Task: estimate the r2SCAN+rVV10 result for the clean rutile TiO₂(110) surface after O → 2 F exchange at 3.5 O sites per nm² (1.15 nm^2 surface supercell) (remark: from a provisional projection; sensitive to the slab's thickness).
Answer: average ICOHP of the F-Ti bonds for added F coordinated to 2 Ti -3.29 eV and mean BO(F–Ti) by ICOBI, added F bonded to 2 Ti 0.39